r²SCAN run on Ca4Nd4Cu3Al2O16 (space group Cmcm) (remark: 4f moments left out) finished: total magnetic moment per atom = 0.00 μB/atom
r2SCAN+rVV10 run on CoGaNbS5 (space group P2_1/m) finished: total magnetic moment per atom = 0.00 μB/atom
r²SCAN run on Ti2VFe3Ge3 (space group Pnma) (remark: the magnetic order is undecided) finished: total magnetic moment per atom = 0.00 μB/atom
r²SCAN run on Pd3C2 (space group C2/m) finished: total magnetic moment per atom = 0.00 μB/atom